Computed values

1. Ga7P6As (space group Cm), S substituting for P (site 4 of 6), 1 in 12: DFT-r2SCAN calculated maximum bandgap in the neighbourhood of the Fermi energy 1.643 eV, calculated energy gap between occupied and unoccupied states 0.000 eV
2. Mg₂SnGeN₄ (space group #31): DFT-HSE06 calculated maximum bandgap in the neighbourhood of the Fermi energy 2.784 eV, calculated energy gap between occupied and unoccupied states 2.784 eV